Q: What does revPBE give for Sc₃CuS₃TeSe (P6̄) (remark: doubtful: it includes the strain energy of another functional's geometry)?
A: The enthalpy of mixing ΔH_mix from the P6̄2m end members Sc₃CuS₃Se₂ and Sc₃CuS₃Te₂ is -3.228 meV per atom.